When Sc3Au2Cu (space group P-3m1) is calculated with r²SCAN, the lattice constant a is 4.717 Å, the lattice constant c is 11.62 Å, the density is 8.784 g/cm³ and the mean distance to the nearest neighbour is 2.829 Å.
We ran r²SCAN on ZrCuAl (space group Imma) ([010] axis strained uniaxially by +3%) and found that its lattice constant a is 5.082 Å, its lattice constant b is 5.401 Å, its lattice constant c is 7.198 Å, its density is 6.110 g/cm³, its mean distance to the nearest neighbour is 2.702 Å and its shortest distance from Cu to its first shell of neighbours is 2.541 Å.